Simulation summary

aqueous conversion of [Sn(NO3)(OH)(H2O)] (roughly pyramidal, with the ion at the apex, singlet, ligand bound by 2 O) to [Sn(NO3)(OH)(H2O)3] (square pyramidal, singlet, ligand bound by 1 O), balanced by liquid water; ligand, in any protonation state: nitrate by ωB97M-V/SMD//B3LYP-D4 with no outer waters (remark: not checked against measurements) → Gibbs energy change under standard-state conditions at 25 °C 21.2 kJ mol⁻¹
the aqueous conversion of [Sc(C2H5O7P2)(H2O)4] (pentagonal bipyramidal, singlet, ligand bound by 3 phosphoryl O, protonated at alcohol O and phosphoryl O) to [Sc(C2H5O7P2)(H2O)6] (square antiprismatic, singlet, ligand bound by 2 phosphoryl O, protonated at alcohol O and phosphoryl O), balanced by liquid water; ligand, in any protonation state: 1-hydroxyethane-1,1-diphosphonate by PBE0-D3(BJ)/SMD//B3LYP-D4 with no outer waters (remark: not checked against measurements) → Gibbs energy change under standard-state conditions at 25 °C 23.9 kJ mol⁻¹
aqueous conversion of [Sn(C2HO4)(H2O)3]⁺ (roughly square pyramidal, singlet, ligand bound by 2 carboxyl O, protonated at carboxyl O) to [Sn(C2HO4)(H2O)2]⁺ (seesaw, singlet, ligand bound by 2 carboxyl O, protonated at carboxyl O), balanced by liquid water; ligand, in any protonation state: oxalate by r2SCAN-D4/SMD//B3LYP-D4 with no outer waters (remark: not checked against measurements) → Gibbs energy change under standard-state conditions at 25 °C -1.9 kJ mol⁻¹
aqueous conversion of [Ru(C2H8N2)3]³⁺ (octahedral, doublet, ligand bound by 6 amine N) to [Ru(C2H8N2)2(C2H9N2)(OH)]³⁺ (octahedral, doublet, ligand bound by 5 amine N, protonated at amine N), balanced by liquid water; ligand, in any protonation state: ethylenediamine by PBE0-D3(BJ)/SMD//B3LYP-D4 with no outer waters (remark: not checked against measurements) → Gibbs energy change under standard-state conditions at 25 °C 28.8 kJ mol⁻¹
the aqueous conversion of [Ge(C6H5O3)(OH)4]⁻ (octahedral, singlet, ligand bound by 1 carbonyl O and 1 phenolic O) to [Ge(C6H5O3)(OH)4]⁻ (trigonal bipyramidal, singlet, ligand bound by 1 phenolic O), ligand, in any protonation state: maltolate by ωB97M-V/SMD//B3LYP-D4 with 12 explicit outer waters and a learned potential's vibrations (remark: not checked against measurements; unsure by about 10 kJ/mol) → Gibbs energy change under standard-state conditions at 25 °C 23.0 kJ mol⁻¹
aqueous conversion of [Fe(C3H2O4)2(H2O)2]²⁻ (octahedral, quintet, ligand bound by 4 carboxyl O) to [Fe(C3H2O4)2]²⁻ (tetrahedral, quintet, ligand bound by 4 carboxyl O), balanced by liquid water; ligand, in any protonation state: malonate by LC-ωPBE-D3(BJ)/SMD//B3LYP-D4 with no outer waters (remark: not checked against measurements) → Gibbs energy change under standard-state conditions at 25 °C 5.9 kJ mol⁻¹
aqueous conversion of [Hg(C2H7NO)2]²⁺ (roughly seesaw, singlet, ligand bound by 2 alcohol OH and 2 amine N, protonated at coordinated alcohol O ×2) to [Hg(C2H7NO)2(H2O)2]²⁺ (seesaw, singlet, ligand bound by 2 amine N, protonated at alcohol O ×2), balanced by liquid water; ligand, in any protonation state: ethanolamine by LC-ωPBE-D3(BJ)/SMD//B3LYP-D4 with no outer waters (remark: not checked against measurements) → Gibbs energy change under standard-state conditions at 25 °C 33.6 kJ mol⁻¹
aqueous conversion of [Sn(C2H3O2)2(OH)2(H2O)2] (octahedral, singlet, ligand bound by 2 carboxyl O) to [Sn(C2H3O2)2(OH)2(H2O)] (octahedral, singlet, ligand bound by 3 carboxyl O), balanced by liquid water; ligand, in any protonation state: acetate by LC-ωPBE-D3(BJ)/SMD//B3LYP-D4 with no outer waters (remark: not checked against measurements) → Gibbs energy change under standard-state conditions at 25 °C -4.6 kJ mol⁻¹
aqueous conversion of [Ge(HPO4)(H2PO4)(OH)3(H2O)]²⁻ (octahedral, singlet, ligand bound by 2 phosphoryl O, protonated at phosphoryl O ×3) to [Ge(HPO4)2(OH)2]²⁻ (tetrahedral, singlet, ligand bound by 2 phosphoryl O, protonated at phosphoryl O ×2), balanced by liquid water; ligand, in any protonation state: phosphate by PBE0-D3(BJ)/SMD//B3LYP-D4 with no outer waters (remark: not checked against measurements) → Gibbs energy change under standard-state conditions at 25 °C -20.2 kJ mol⁻¹
aqueous conversion of [Ta(C6H6NO6)(OH)2(H2O)] (pentagonal bipyramidal, singlet, ligand bound by 1 amine N and 3 carboxyl O) to [Ta(C6H6NO6)(OH)2] (octahedral, singlet, ligand bound by 1 amine N and 3 carboxyl O), balanced by liquid water; ligand, in any protonation state: nitrilotriacetate by PBE0-D3(BJ)/SMD//B3LYP-D4 with no outer waters (remark: not checked against measurements) → Gibbs energy change under standard-state conditions at 25 °C 6.8 kJ mol⁻¹
aqueous conversion of [Sr(NH2OH)(OH)(H2O)6]⁺ (dodecahedral, singlet, ligand bound by 1 amine N, protonated at O on N) to [Sr(NH2O)(H2O)6]⁺ (capped octahedral, singlet, ligand bound by 1 O on N), balanced by liquid water; ligand, in any protonation state: hydroxylamine by LC-ωPBE-D3(BJ)/SMD//B3LYP-D4 with no outer waters (remark: not checked against measurements) → Gibbs energy change under standard-state conditions at 25 °C 16.4 kJ mol⁻¹
aqueous conversion of [Y(C2H4O7P2)(H2O)4]⁻ (capped trigonal prismatic, singlet, ligand bound by 3 phosphoryl O, protonated at alcohol O) to [Y(C2H5O7P2)(OH)(H2O)4]⁻ (dodecahedral, singlet, ligand bound by 3 phosphoryl O, protonated at alcohol O and phosphoryl O), balanced by liquid water; ligand, in any protonation state: 1-hydroxyethane-1,1-diphosphonate by ωB97M-V/SMD//B3LYP-D4 with no outer waters (remark: not checked against measurements) → Gibbs energy change under standard-state conditions at 25 °C 22.4 kJ mol⁻¹
aqueous conversion of [Ce(C3H2O4)2(OH)(H2O)2]²⁻ (capped trigonal prismatic, doublet, ligand bound by 4 carboxyl O) to [Ce(C3H2O4)2(OH)(H2O)3]²⁻ (square antiprismatic, doublet, ligand bound by 4 carboxyl O), balanced by liquid water; ligand, in any protonation state: malonate by ωB97M-V/SMD//B3LYP-D4 with 12 explicit outer waters and a learned potential's vibrations (remark: not checked against measurements; unsure by about 10 kJ/mol) → Gibbs energy change under standard-state conditions at 25 °C 5.0 kJ mol⁻¹
aqueous conversion of [Co(C4H3O6)(H2O)3] (octahedral, singlet, ligand bound by 1 alcohol O and 2 carboxyl O, protonated at alcohol O) to [Co(C4H3O6)(H2O)3] (octahedral, quintet, ligand bound by 1 alcohol OH and 2 carboxyl O, protonated at coordinated alcohol O), ligand, in any protonation state: L-tartrate by LC-ωPBE-D3(BJ)/SMD//B3LYP-D4 with no outer waters (remark: not checked against measurements) → Gibbs energy change under standard-state conditions at 25 °C 58.0 kJ mol⁻¹
aqueous conversion of [WO(C2H4NO2)(OH)2(H2O)] (distorted octahedral, doublet, ligand bound by 1 amine N and 1 carboxyl O) to [WO(C2H4NO2)(OH)2] (square pyramidal, doublet, ligand bound by 1 amine N and 1 carboxyl O), balanced by liquid water; ligand, in any protonation state: glycinate by r2SCAN-D4/SMD//B3LYP-D4 with no outer waters (remark: not checked against measurements) → Gibbs energy change under standard-state conditions at 25 °C -2.8 kJ mol⁻¹
aqueous conversion of [Cu(C4H4O5)(H2O)3]⁻ (roughly seesaw, singlet, ligand bound by 1 carboxyl O, protonated at alcohol O) to [Cu(C4H4O5)(H2O)2]⁻ (T-shaped, singlet, ligand bound by 1 carboxyl O, protonated at alcohol O), balanced by liquid water; ligand, in any protonation state: L-malate by ωB97M-V/SMD//B3LYP-D4 with no outer waters (remark: not checked against measurements) → Gibbs energy change under standard-state conditions at 25 °C 6.2 kJ mol⁻¹
the aqueous conversion of [Fe(C5H8NO4)(OH)(H2O)3]⁺ (octahedral, sextet, ligand bound by 1 amine N and 1 carboxyl O, protonated at carboxyl O) to [Fe(C5H8NO4)(OH)(H2O)3]⁺ (octahedral, sextet, ligand bound by 2 carboxyl O, protonated at amine N), ligand, in any protonation state: L-glutamate by PBE0-D3(BJ)/SMD//B3LYP-D4 with no outer waters (remark: not checked against measurements) → Gibbs energy change under standard-state conditions at 25 °C 3.2 kJ mol⁻¹
aqueous conversion of [Hg(NO3)2(H2O)4] (distorted octahedral, singlet, ligand bound by 2 O) to [Hg(NO3)2(H2O)3] (octahedral, singlet, ligand bound by 3 O), balanced by liquid water; ligand, in any protonation state: nitrate by ωB97M-V/SMD//B3LYP-D4 with no outer waters (remark: not checked against measurements) → Gibbs energy change under standard-state conditions at 25 °C -7.3 kJ mol⁻¹
aqueous conversion of [Fe(C2H4NO2)2(H2O)2] (octahedral, quintet, ligand bound by 2 amine N and 2 carboxyl O) to [Fe(C2H4NO2)2(H2O)3] (octahedral, quintet, ligand bound by 2 amine N and 1 carboxyl O), balanced by liquid water; ligand, in any protonation state: glycinate by r2SCAN-D4/SMD//B3LYP-D4 with no outer waters (remark: not checked against measurements) → Gibbs energy change under standard-state conditions at 25 °C 25.0 kJ mol⁻¹
the aqueous conversion of [Mn(C5H7O2)(OH)(H2O)2] (distorted trigonal bipyramidal, sextet, ligand bound by 2 carbonyl O) to [Mn(C5H7O2)(OH)(H2O)] (tetrahedral, sextet, ligand bound by 2 carbonyl O), balanced by liquid water; ligand, in any protonation state: acetylacetonate by ωB97M-V/SMD//B3LYP-D4 with no outer waters (remark: not checked against measurements) → Gibbs energy change under standard-state conditions at 25 °C 8.9 kJ mol⁻¹
aqueous conversion of [CuI2(H2O)]⁻ (distorted trigonal planar, singlet) to [CuI2]⁻ (linear, singlet), balanced by liquid water by r2SCAN-D4/SMD//B3LYP-D4 with no outer waters (remark: not checked against measurements) → Gibbs energy change under standard-state conditions at 25 °C -8.0 kJ mol⁻¹
aqueous conversion of [In(C2H3N3)2(OH)(H2O)3]²⁺ (octahedral, singlet, ligand bound by 2 ring N, protonated at ring N ×2) to [In(C2H2N3)(C2H3N3)(H2O)4]²⁺ (octahedral, singlet, ligand bound by 2 ring N, protonated at ring N), balanced by liquid water; ligand, in any protonation state: 1,2,4-triazole by ωB97M-V/SMD//B3LYP-D4 with no outer waters (remark: not checked against measurements) → Gibbs energy change under standard-state conditions at 25 °C 6.5 kJ mol⁻¹
aqueous conversion of [Ce(C8H4O4)(H2O)8]⁺ (tricapped trigonal prismatic, doublet, ligand bound by 1 carboxyl O) to [Ce(C8H4O4)(H2O)6]⁺ (square antiprismatic, doublet, ligand bound by 2 carboxyl O), balanced by liquid water; ligand, in any protonation state: phthalate by ωB97M-V/SMD//B3LYP-D4 with 12 explicit outer waters and a learned potential's vibrations (remark: not checked against measurements; unsure by about 10 kJ/mol) → Gibbs energy change under standard-state conditions at 25 °C 16.0 kJ mol⁻¹
aqueous conversion of [Co(C3H4N2)(OH)(H2O)4]²⁺ (octahedral, singlet, ligand bound by 1 ring N, protonated at ring N) to [Co(C3H3N2)(H2O)5]²⁺ (octahedral, quintet, ligand bound by 1 ring N), balanced by liquid water; ligand, in any protonation state: imidazole by PBE0-D3(BJ)/SMD//B3LYP-D4 with no outer waters (remark: not checked against measurements) → Gibbs energy change under standard-state conditions at 25 °C -38.8 kJ mol⁻¹
aqueous conversion of [Co(C4H5NO4)(H2O)3] (octahedral, quartet, ligand bound by 1 amine N and 2 carboxyl O) to [Co(C4H5NO4)(H2O)2] (square pyramidal, quartet, ligand bound by 1 amine N and 2 carboxyl O), balanced by liquid water; ligand, in any protonation state: L-aspartate by ωB97M-V/SMD//B3LYP-D4 with no outer waters (remark: not checked against measurements) → Gibbs energy change under standard-state conditions at 25 °C 19.4 kJ mol⁻¹
aqueous conversion of [La(C2H3O2)(OH)(H2O)7]⁺ (capped square antiprismatic, singlet, ligand bound by 1 carboxyl O) to [La(C2H3O2)(OH)(H2O)6]⁺ (dodecahedral, singlet, ligand bound by 1 carboxyl O), balanced by liquid water; ligand, in any protonation state: acetate by LC-ωPBE-D3(BJ)/SMD//B3LYP-D4 with no outer waters (remark: not checked against measurements) → Gibbs energy change under standard-state conditions at 25 °C -5.8 kJ mol⁻¹
aqueous conversion of [Sn(C2H8NO)2(OH)2]²⁺ (distorted seesaw, singlet, ligand bound by 2 alcohol OH, protonated at amine N ×2 and coordinated alcohol O ×2) to [Sn(C2H7NO)2]²⁺ (seesaw, singlet, ligand bound by 2 alcohol OH and 2 amine N, protonated at coordinated alcohol O ×2), balanced by liquid water; ligand, in any protonation state: ethanolamine by LC-ωPBE-D3(BJ)/SMD//B3LYP-D4 with no outer waters (remark: not checked against measurements) → Gibbs energy change under standard-state conditions at 25 °C -12.2 kJ mol⁻¹
aqueous conversion of [TiF3(OH)(H2O)2]⁻ (octahedral, doublet) to [TiF3(OH)(H2O)]⁻ (trigonal bipyramidal, doublet), balanced by liquid water by ωB97M-V/SMD//B3LYP-D4 with no outer waters (remark: not checked against measurements) → Gibbs energy change under standard-state conditions at 25 °C 7.5 kJ mol⁻¹
the aqueous conversion of [Bi(C3H4N2)2(H2O)6]³⁺ (distorted dodecahedral, singlet, ligand bound by 2 ring N, protonated at ring N ×2) to [Bi(C3H4N2)2(H2O)4]³⁺ (octahedral, singlet, ligand bound by 2 ring N, protonated at ring N ×2), balanced by liquid water; ligand, in any protonation state: pyrazole by LC-ωPBE-D3(BJ)/SMD//B3LYP-D4 with no outer waters (remark: not checked against measurements) → Gibbs energy change under standard-state conditions at 25 °C -8.0 kJ mol⁻¹
aqueous conversion of [Ge(C4H3O5)(OH)3]²⁻ (trigonal bipyramidal, singlet, ligand bound by 1 alcohol O and 1 carboxyl O) to [Ge(C4H3O5)(OH)3(H2O)]²⁻ (octahedral, singlet, ligand bound by 1 alcohol O and 1 carboxyl O), balanced by liquid water; ligand, in any protonation state: L-malate by ωB97M-V/SMD//B3LYP-D4 with 12 explicit outer waters and a learned potential's vibrations (remark: not checked against measurements; unsure by about 10 kJ/mol) → Gibbs energy change under standard-state conditions at 25 °C 15.0 kJ mol⁻¹
the aqueous conversion of [Co(CH2N5)(OH)(H2O)4]⁺ (octahedral, singlet, ligand bound by 1 ring N) to [Co(CH2N5)(OH)(H2O)3]⁺ (trigonal bipyramidal, quintet, ligand bound by 1 ring N), balanced by liquid water; ligand, in any protonation state: 5-aminotetrazolate by ωB97M-V/SMD//B3LYP-D4 with 12 explicit outer waters and a learned potential's vibrations (remark: not checked against measurements; unsure by about 10 kJ/mol) → Gibbs energy change under standard-state conditions at 25 °C 22.0 kJ mol⁻¹
aqueous conversion of [Ce(CHO2)(H2O)7]²⁺ (dodecahedral, doublet, ligand bound by 1 carboxyl O) to [Ce(CHO2)(H2O)8]²⁺ (tricapped trigonal prismatic, doublet, ligand bound by 1 carboxyl O), balanced by liquid water; ligand, in any protonation state: formate by LC-ωPBE-D3(BJ)/SMD//B3LYP-D4 with no outer waters (remark: not checked against measurements) → Gibbs energy change under standard-state conditions at 25 °C 8.8 kJ mol⁻¹